Calculated properties

With RS-DDH, we obtain for PoGa₂S₄ in I4/m (+2.4% biaxial strain parallel to (001)) a theoretical bandgap energy of 2.73 eV.
Calculations on cadmium indium telluride (CdIn₂Te₄) in I4/m with HSE06 yield a lowest optical phonon frequency at Γ (imaginary shown as negative) of 45.77 cm^-1.
With HSE06, we obtain for BeZn₄S₄Te in R3m (under uniaxial strain of -3.6% in the [112̄0] direction) a volume of 20.1 A^3/atom.
With r²SCAN, we obtain for Zr2Se in P63/mmc (+1% biaxial strain in the (11-20) plane) (remark: without LO-TO splitting) a highest phonon wavenumber at q = 0 (without LO–TO splitting) of 234 cm^-1.
Calculations on AlGaPN in I4̄m2 with LDA yield a formation energy of -0.09 eV atom⁻¹.
With PBEsol, we obtain for YAgS₂ in P2/m a θD from elastic constants of 258.3 K.
Calculations on Ag2Al2SeS3 in C2 with rMS-RPBEl (remark: doubtful) yield an orientationally averaged effective hole mass (harmonic average) of 0.822 m_0.
With LDA, we obtain for vanadium aluminium carbide (V₂AlC) in R3m (remark: doubtful: it includes the strain energy of another functional's geometry) an energy difference ΔE with respect to the P63/mmc phase of 12.57 meV/atom.
With LDA, we obtain for PbSi3 in C2/m (on the lattice of GeSi3) a density of electronic states g(E) within roughly 0.2 eV on either side of the Fermi level of 0.156 states/eV per atom.
With PBEsol, we obtain for BaCd₂C₃N₆ in C2/m an average distance between Cd and its 6 nearest neighbours of 2.378 angstrom and an average distance between Ba and its 6 nearest neighbours of 2.739 angstrom.
Calculations on LaCuAl₆ in P4/mmm with LAK yield a formation energy of -0.32 eV atom⁻¹.
When AgGaS2 (chalcopyrite, I-42d) is measured, the band gap is 2.69 eV (300 K, direct). Calculations on AGS (AgGaS₂) in R3̄m with HSE06 yield a theoretical bandgap energy of 1.80 eV.
Calculations on Sr₃Ti₂PbO₉ in P3̄m1 with MACE-MPA-0 (machine-learned potential) (remark: without LO-TO splitting) yield a highest phonon wavenumber at q = 0 (without LO–TO splitting) of 762 cm^-1.
Calculations on ordered Sr₂TeBr₀.₅Cl₁.₅ in Cm with r2SCAN+rVV10 yield a formation energy of -2.51 eV atom⁻¹.
Calculations on Au3SF2 in Immm with HSE06+D3(BJ) (remark: without LO-TO splitting) yield a highest phonon wavenumber at q = 0 (without LO–TO splitting) of 368 cm^-1.
Calculations on V3Cu in Cmmm (at 5 GPa) with rSCAN yield a density of electronic states g(E) within roughly 0.2 eV on either side of the Fermi level of 0.859 states/eV per atom and an avg. Fermi velocity vF of 3.486 10⁵ m/s.